Computed values

Ni8Pt2Zn intermetallic (space group C2/m, monoclinic) was studied in DFT (r2SCAN), where its net magnetic moment μ equals 0.5 μB/atom.

ThU4O10 (thorium uranium oxide) (space group C2, monoclinic) was studied in r2SCAN+U, where its E above hull equals 6 meV atom⁻¹ and its D_calc equals 10.68 g cm⁻³.